First-principles data

Calculations on TiNb5Co6 in Immm with r2SCAN yield a volume of 13.7 Å³/atom.